## PtRhNiAl$_3$ (space group P4mm)
HSE06 results
mean atomic volume: 13.1 Å^3/atom

## Nb$_2$Se$_3$ (space group P2$_1$/m)
r2SCAN+SOC results
density of states within about 0.2 eV of the Fermi energy: 0.453 states/eV per atom